First-principles data

We ran r²SCAN on HgGa$_{4}$As$_{4}$S in R3m (+2.4% biaxial strain in the (10-10) plane) (remark: doubtful: the gap is so narrow that the bands may be inverted) and found that its electron effective mass is 0.03 m₀. We ran PBEsol on MgCdZn$_{2}$S$_{4}$ in I$\bar{4}$2m (+2.25% biaxial strain in the (001) plane) and found that its electron effective mass is 0.18 m₀.